We ran HSE06 + one-dimensional multiphonon theory on Li at an interstitial site adjacent to C incorporated on the O sublattice in alpha-quartz silica (net spin 2 μB at charge +1 and 1 μB at charge 0, in a metastable form at charge 0) (remark: the pair isn't bound at some charges; such values missed their lab check badly, and real capture can be far faster) and found that its direct multiphonon capture cross-section at 300 K (hole capture at charge 0) is 1.1e-21 cm², its direct multiphonon capture cross-section at 150 K (hole capture at charge 0) is 5.6e-22 cm², its direct multiphonon capture cross-section at 450 K (hole capture at charge 0) is 4e-21 cm², its direct multiphonon capture coefficient at 300 K (hole capture at charge 0) is 6.4e-15 cm³/s and its activation energy of the capture cross-section near 300 K (hole capture at charge 0) is 0.06 eV.

When the reaction Ru(CH2CHCH2)2(cod)* → Ru(cyclo[CCH2CH2CHCHCH2CH2CH])(CH2CHCH2)2* + H* on Ru(0001) precovered with 10.1 H per nm² (1.59 nm² cell, cod: 1,5-cyclooctadiene) is calculated with rev-vdW-DF2 (remark: this method missed its lab check on clean surfaces' barriers; the search may have missed a lower arrangement of the layer; any barrier to entering the layer is left out), the energy of the transition state relative to the gas-phase reactant is -0.07 eV.

We ran r2SCAN+rVV10 on a polar orthorhombic ZrO2(001) thin film (space group Pca2_1) with silicon-terminated NiSi2(001) top and bottom electrodes shorted together (8 cation planes thick, fluorite-type NiSi2 strained to fit the film, abrupt single-domain model, polarization counted from cubic fluorite) (remark: this method missed its lab check; the electrode is strained by up to 5.8%; an electrode reconstructed; includes any change in the interface's bonding) and found that its change in the electron barrier on polarization switching (pointing away from the electrode minus toward it) is 0.10 eV and its effective screening length is 0.008 Å.

When P-doped 2H-WSe2 (P63/mmc) with 1% of Se sites substituted (3.2×10²⁰ cm⁻³) (bulk layered crystal, periodic array of neutral dopants, at the undoped r2SCAN+rVV10 lattice, no spin-orbit coupling) is calculated with LAK on r2SCAN+rVV10 geometries (remark: not checked against measurements), the shift of the valence band edge on doping (aligned at the host's cores) is 0.067 eV, the spectral weight kept by the valence band edge is 93 %, the share of the valence band edge on P is 2.9 %, the shift of the conduction band edge on doping (aligned at the host's cores) is 0.017 eV, the spectral weight kept by the conduction band edge is 99 % and the share of the conduction band edge on P is 0.1 %.

We ran DD-PBE0 on HSE06 geometries on Y on Hf's site next to interstitial Cu in monoclinic HfO2 [P21/c] (charge +1, spin 1/2, about C1 symmetry) and found that its net spin on all the Cu atoms is 0.62 electrons, its net spin on all the Hf atoms is -0.01 electrons, its net spin on all the O atoms is 0.39 electrons and its net spin on all the Y atoms is 0.00 electrons.

When an extra C atom in amorphous Ta50C25N25 (in one cell, at the most stable site, with nearby atoms Ta 2.21, Ta 2.22, Ta 2.30, Ta 2.30, Ta 2.31, Ta 2.35 Å away) is calculated with DFT (r2SCAN) (remark: a learned potential made the glass), the Bader charge of C is -1.82 e, the rough partial volume of C is 0.3 Å³ and the largest displacement of a host atom (one of C) is 0.37 Å.

We ran DFT (r2SCAN) on F incorporated on the As sublattice in gallium arsenide (charge +2, C2v symmetry) and found that its mean distance from F to 2 Ga neighbours (for the defect's F, 64-site cell, one k-point) is 2.063 Å and its net spin moment is 0 μB.

When ruthenium diffusion along the Σ=5 (001) twist boundary of face-centred cubic Ir is calculated with RPBE (remark: the same calculation in r2SCAN missed its lab check), the migration barrier of the pair of substitutional Ru and a vacancy on Ir sites (along [310]) is 1.45 eV, the migration barrier of the pair of substitutional Ru and a vacancy on Ir sites (along [-130]) is 1.48 eV, the migration barrier of the Ru interstitial or interstitialcy (along [310]) is 0.94 eV and the migration barrier of the Ru interstitial or interstitialcy (along [-130]) is 0.94 eV.

We ran a mean-field microkinetic model on RPBE//rev-vdW-DF2 (worse than guessing on published processes) on thermal ALD of ZrAl3 on Al-terminated D023-ZrAl3(110) from Zr(N(CH3)2)4, then Al(CH3CH(CH2)CH3)3 (doses: 10 Pa for 2 s then 100 Pa for 10 s, with 5 s purges) (remark: this model missed its lab check; growth from the precursor alone may be false; the model has no sink for the precursor's carbon, so any that stays limits growth; saturation is unsure, as dense layers rebuild the surface; the cycles deposit an excess of the co-reactant's metal; the co-reactant alone keeps depositing its own metal) and found that its net Al growth per cycle (200 °C) is 2.8 atoms/nm², its net Zr growth per cycle (200 °C) is 0.00 atoms/nm², its net Al growth per cycle (300 °C) is 140 atoms/nm², its net Zr growth per cycle (300 °C) is 0.00 atoms/nm², its net Al growth per cycle (400 °C) is 2200 atoms/nm² and its net Zr growth per cycle (400 °C) is 0.00 atoms/nm².

When an O atom (bonded to 1 Ga and 3 Zn; 3.17 Å from the defect) at interstitial H (charge -1; as a hydroxyl; nearest metals Zn at 2.3 Å, Ga at 2.5 Å, Ga at 3.1 Å, Zn at 3.4 Å and Ga at 3.4 Å) in amorphous oxide of Ga and Zn in the atomic ratio 2:1 is calculated with DFT (r2SCAN) (remark: not checked against measurements; a learned potential made the glass; metals trap two of the electrons; without the cell's charged background, about 0.2 eV higher per unit of positive charge; with the core hole its sign may differ), the initial-state O 1s binding-energy shift (relative to its element's mean in the defect-free film) is 0.48 eV and the initial-state O 1s binding-energy shift (relative to the same atom without the defect) is 0.00 eV.

We ran RPBE on r2SCAN geometries on Mg on Si's site in MoSi2 [I4/mmm] (rich limits set by the pure elements or spontaneous vacancies, ignoring other compounds) (remark: not checked against measurements; may not be converged with the cell's size) and found that its solution energy (Mo-rich, Mg from bulk Mg) is 0.57 eV and its solution energy (Si-rich, Mg from bulk Mg) is 1.26 eV.

When a Ga atom (bonded to 4 O at 1.85 to 1.90 Å) in a-InGaZnO (In:Ga:Zn = 1:4:1) (defect-free, quenched sample 5) is calculated with LAK on r2SCAN geometries (remark: such values missed their lab check; a learned potential made the glass; the sign means little, as η is near 1), the quadrupole coupling C_Q of ⁷¹Ga is 13.1 MHz.

When an O atom (bonded to 2 In and 1 Ga; 3.77 Å from the defect) at interstitial H (charge +1; as a hydroxyl; nearest metals Ga at 2.5 Å, In at 2.7 Å, Zn at 2.8 Å, Ga at 3.1 Å and In at 3.1 Å) in a-InGaZnO (In:Ga:Zn = 3:2:1) is calculated with HSE06 on r2SCAN geometries (remark: such values missed their lab check; a learned potential made the glass; includes a lasting rearrangement of the glass), the quadrupole coupling C_Q of ¹⁷O is -3.75 MHz.

We ran DD-PBE0 on HSE06 geometries on S on O's site next to S on O's site in β-Ga2O3 [C2/m] (charge +1, spin 1/2, on the O site with 3 Ga at a mean 1.91 Å and the O site with 3 Ga at a mean 1.91 Å, about Ci symmetry, nucleus: Ga with 4 O at 1.83 to 1.86 Å, 4.77 Å from the atom with the most spin, mean of 2 alike) (remark: this charge is never the stable one; the sign means little, as η is near 1) and found that its quadrupole coupling eQVzz/h of ⁶⁹Ga is -14.6 MHz.

We ran RPBE-D3//r2SCAN+rVV10 on HBr on a clean Ge(111) slab with a (2×2) adatom–rest-atom structure (coverage 0.60 per nm², reacted: split into Br (on Ge) and H (on Ge), 1 Br-H bond opened) (remark: the same calculation in r2SCAN+rVV10 missed its lab check; other products may be lower) and found that its reactive adsorption energy from the gas (negative if exothermic) is -1.58 eV.

We ran DD-r2SCAN on Fe at an interstitial site in α-alumina (net spin 1 μB at charge -1 and 2 μB at charge -2) (remark: one charge is never the lowest (negative U); the spin is unsure; a lower electronic state was found; one vibration describes it poorly; such values missed their lab check) and found that its Huang Rhys factor (charge -1, from the geometry of charge -2) is 33, its effective phonon energy (charge -1, along the -1/-2 configuration coordinate) is 38 meV and its effective phonon energy (charge -2, along the -1/-2 configuration coordinate) is 44 meV.

We ran r2SCAN+rVV10 on Pca2₁ ZrO2 with 6.25% La on cation sites, compensated by vacancies on 1.56% of O sites ((111) film at +2% biaxial strain, one quasi-random Zr30La2O63 cell, lowest unconstrained path found for polarization reversal in 32 formula units) and found that its volume per cation site (at the transition state) is 35.09 Å³ and its theoretical band gap (at the transition state) is 3.79 eV.

We ran hybrid DFT (HSE06) on an O vacancy near the interface of monoclinic ZrO2(001) on amorphous SiO2 (0.8 Å into the monoclinic ZrO2 from interface 2, at a site bonded to 2 Zr) (remark: one site in one model; one charge is only metastable; a lower electronic state wasn't relaxed; this method missed its lab check) and found that its vertical level above valence band of monoclinic ZrO2 (charge -2 to -1) is 4.85 eV, its relaxation energy after the vertical transition (charge -2 to -1) is 0.73 eV and its mass-weighted displacement ΔQ between the charge states (-1/-2) is 2.5 amu^½ Å.

We ran RPBE on rescaled r2SCAN geometries on an isolated [001] nanowire with a diameter of 1.32 nm, made of zirconium disilicide [Cmcm] (30 atoms per repeat, as Zr10Si20) (remark: this method missed its lab check on elements' work functions) and found that its work function is 3.59 eV.

When a single Fe adatom on bare CoSi2(111), ending in a Si-Co-Si trilayer is calculated with r2SCAN+rVV10, the distance to the nearest Co atom (at the easiest hop's saddle) is 2.22 Å, the height above the clean surface's outermost atom (at the easiest hop's saddle) is 1.40 Å, the Bader charge (at the easiest hop's saddle) is 0.44 e and the magnitude of its Hirshfeld spin moment (at the easiest hop's saddle) is 3.34 μB.

We ran HSE06 on r2SCAN geometries on a Zn atom (bonded to 4 O; 3.51 Å from the defect) at an O vacancy with one H 2.5 Å away (charge -1; as H on metal; the missing O was bonded to 2 In, 1 Ga and 1 Zn; the metals nearest to the vacant site are In at 1.8 Å, In at 1.9 Å, In at 2.7 Å, In at 3.3 Å and Ga at 3.6 Å) in a-InGaZnO (In:Ga:Zn = 5:1:3) (remark: such values missed their lab check; a learned potential made the glass; it may ionize in a larger cell; metals trap two of the electrons, and in HSE06 such forms are almost never as stable as charge +1) and found that its quadrupole coupling C_Q of ⁶⁷Zn is 11.8 MHz.

We ran binary-encounter-Bethe (BEB) theory on G0W0 levels//ωB97X-D3(BJ) on gaseous GaO (name: gallium monoxide) (remark: not checked against measurements) and found that its electron-impact ionization rate coefficient (Maxwellian electrons, kT = 2 eV) is 1.5e-16 m³/s, its electron-impact ionization rate coefficient (Maxwellian electrons, kT = 3 eV) is 1.2e-15 m³/s, its electron-impact ionization rate coefficient (Maxwellian electrons, kT = 5 eV) is 7.5e-15 m³/s and its electron-impact ionization rate coefficient (Maxwellian electrons, kT = 10 eV) is 3.6e-14 m³/s.

We ran r2SCAN + T-matrix and Boltzmann transport on Na at an interstitial site in cubic diamond (carbon) (charge -1, no free-carrier scattering, 1e20 defects/cm³) (remark: this method missed its lab check on dopants that give free carriers) and found that its lattice thermal conductivity at 200 K is 953 W/(m K), its lattice thermal conductivity at 400 K is 370 W/(m K) and its lattice thermal conductivity at 600 K is 311 W/(m K).

We ran PBEsol on rescaled r2SCAN geometries on the V_Si–B complex in cobalt monosilicide [P213] (B next to 7 Co and 6 Si, including the vacancy's formation, B taken from B2H6 with release of H2, removed Si referred to the pure element) (remark: not checked against measurements) and found that its solution energy (without zero-point energy) is 1.79 eV and its solution energy (with zero-point energy from r2SCAN) is 1.41 eV.

When atomic Cl adsorbed on Ni/Si-terminated NiSi(111) precovered with 5.2 CH3 per nm² (1.16 nm² cell) is calculated with rev-vdW-DF2, the net Bader charge on the adsorbate is -0.61 e, the work function change on adsorption is 0.18 eV and the highest harmonic wavenumber of the adsorbate is 202 cm-1.

When a Cl atom (bonded to Al of the surface; one of 2 alike) of intact adsorbed Si2Cl6 on adsorbate-free Al (111) facet (coverage 0.91 per nm²) is calculated with PBEsol ΔSCF on r2SCAN+rVV10 geometries (remark: not checked against measurements; partly dissociated, with a bond stretched by over 18%; at best metastable, as a reacted form is lower), the core-level Cl 2p3/2 binding-energy shift (relative to Cl bonded to Si in gaseous Si2Cl6, after adding the adsorbate-free surface's work function) is -3.54 eV.

When an ordered monolayer of the thiol C6H6S (R-SH → RS* + H*, R = phenyl, H* on a surface anion) on bare anatase TiO2(101) (5.17 molecules per nm², 2 per cell) is calculated with BEEF-vdW on rev-vdW-DF2 geometries (remark: not checked against measurements; not every molecule is bonded to the surface; protons moved, so the layer isn't quite the equation's product), the reaction energy per molecule (from the uncoated surface and the gas, negative if favourable) is -0.27 eV.

When fluorinated MgO(111) with a bridging-F density of 13.1 nm⁻² and a HF coverage of 8.7 nm⁻² (0.92 nm² cell) is calculated with r2SCAN+rVV10 (remark: a rebuilt layer, which a real surface needn't reach), the shift of the vacuum level from the unmodified surface (against the potential deep in the slab) is -1.39 eV.

When the reaction N2H4* → 2 NH2* on Mo(321) precovered with 2.4 (Cp) per nm² (1.67 nm² cell) is calculated with harmonic transition-state theory on r2SCAN+rVV10//rev-vdW-DF2 (remark: the same calculation in rev-vdW-DF2 missed its lab check on clean surfaces' barriers; the layer rearranges into a lower form than its reference; the layer has a lower arrangement that the search missed), the log10 of the backward rate constant in s⁻¹ (300 °C, per site at unit coverages) is -21.7.

When the gas-phase oxidative addition MoHCp(CO)2 + SiH2Cl2 → MoH2(SiHCl2)Cp(CO)2 is calculated with ωB97X-D3(BJ) (remark: the bond is only partly broken in the product), the Si-H distance (broken bond, in the product) is 1.92 Å, the Si-H Mayer bond order (broken bond, in the product) is 0.25, the Mo-Si distance (new bond in the product) is 2.48 Å, the Mo-Si Mayer bond order (new bond in the product) is 0.80, the Mo-H distance (new bond in the product) is 1.71 Å and the Mo-H Mayer bond order (new bond in the product) is 0.59.

We ran DFT (r2SCAN) on Rh (fcc) sigma-9 (114)[1-10] symmetric tilt boundary containing Ta (substituting for Rh 1.1 Å from the boundary plane, one solute atom per 1.23 nm²) (remark: this method missed its lab check) and found that its segregation energy from a substitutional site in bulk Rh (negative if bound) is -0.26 eV.

We ran DFT (r2SCAN) on Ar migration by the interstitial mechanism in TiC [Fm-3m] (at rest Ar takes a site of C and pushes that atom out, at the highest saddle for diffusion in three dimensions, Ar next to 3 Ti and 4 C, host C displaced off the lattice sites) (remark: rough, from a coarse k-mesh) and found that its relaxation volume is 31.5 Å³.